Simulation summary

Compound; Space group; System; Functional; Remark; Result
IGZO (InGaZnO4); P2/m; defect pair of In-site Sn and a Ga-site vacancy, ordered arrangement of the alloy atoms; HSE06 hybrid DFT; "Sn_In–v_Ga(+3) can rearrange into a lower defect; the host may rearrange around Sn_In–v_Ga(+3); the host may rearrange around v_Ga(0); v_Ga can rearrange into a lower defect"; complex binding energy for Fermi energy at the valence band edge (positive if bound) 0.82 eV
zinc selenide (ZnSe); -; defect pair of Zn-site In and Se-site N; r2SCAN meta-GGA; -; complex binding energy for (In(Zn)-N(Se))^× from In(Zn)^• + N(Se)′ (positive if bound) 0.66 eV
monoclinic HfO2; P21/c; Lu on Hf's site next to Y on Hf's site; HSE06 hybrid DFT; -; "complex binding energy for Fermi energy at mid-gap (positive if bound) -0.19 eV; complex binding energy for Fermi energy at the conduction band edge (positive if bound) -0.19 eV; complex binding energy for neutral pair from neutral constituents (positive if bound) 1.09 eV"
alpha-quartz germanium dioxide; P3121; defect pair of a Ge-site vacancy and H in an interstitial position; PBE0; "v_Ge–H_i(+1) can rearrange into a lower defect; v_Ge–H_i can rearrange into a lower defect; v_Ge can rearrange into a lower defect"; complex binding energy for (V(Ge)-H(i))^• from V(Ge)^× + H(i)^• (positive if bound) 1.52 eV
low quartz (silica); -; defect pair of Si-site Ga and Na in an interstitial position; HSE06 hybrid DFT; "the host may rearrange around Ga_Si–Na_i(-2); Ga_Si–Na_i(-2) may not be converged; some electrons of Ga_Si–Na_i(-2) may be the host's own; the host may rearrange around Na_i(-1)"; complex binding energy for Fermi energy at the conduction band edge (positive if bound) 0.52 eV
β-gallium oxide; -; defect pair of O-site C and H in an interstitial position; HSE06 hybrid DFT; "C_O–H_i(+5) may not be converged; the host may rearrange around C_O–H_i(+5)"; complex binding energy for (C(O)-H(i))^••••• from C(O)^•••• + H(i)^• (positive if bound) -1.37 eV
β-silicon nitride; -; defect pair of Si-site Ge and O in an interstitial position; r2SCAN meta-GGA; "the host may rearrange around Ge_Si–O_i(-2); the host may rearrange around O_i(-2)"; complex binding energy for (Ge(Si)-O(i))′′ from Ge(Si)^× + O(i)′′ (positive if bound) 0.21 eV
2H-tungsten diselenide; P63/mmc; defect pair of Se-site O and Se-site P; r2SCAN meta-GGA; -; "complex binding energy for (O(Se)-P(Se))^× from O(Se)^× + P(Se)^× (positive if bound) 0.01 eV; complex binding energy for (O(Se)-P(Se))′ from O(Se)^× + P(Se)′ (positive if bound) 0.04 eV"
romarchite (tin monoxide); -; defect pair of H in an interstitial position and H in an interstitial position; HSE06 hybrid DFT; -; "complex binding energy for (H(i)-H(i))^•• from H(i)^• + H(i)^• (positive if bound) 0.21 eV; complex binding energy for (H(i)-H(i))^× from H(i)^• + H(i)^• + 2 e⁻ (positive if bound) 1.28 eV"
gallium arsenide (GaAs); -; defect pair of As-site O and Ga-site Si; r2SCAN meta-GGA; -; complex binding energy for (O(As)-Si(Ga))^•• from O(As)^• + Si(Ga)^• (positive if bound) 0.16 eV
gallium nitride (GaN); -; defect pair of Ga-site C and F in an interstitial position; HSE06 hybrid DFT; "C_Ga–F_i can rearrange into a lower defect; F_i can rearrange into a lower defect"; "complex binding energy for Fermi energy at mid-gap (positive if bound) 1.51 eV; complex binding energy for Fermi energy at the conduction band edge (positive if bound) 1.51 eV; complex binding energy for neutral pair from neutral constituents (positive if bound) 4.03 eV"
hexagonal lanthanum oxide; -; defect pair of O-site N and La-site Sr; r2SCAN meta-GGA; "the host may rearrange around N_O–Sr_La(+2); the host may rearrange around N_O(+3); N_O(+3) may not be converged"; complex binding energy for (N(O)-Sr(La))^•• from N(O)^••• + Sr(La)′ (positive if bound) 0.83 eV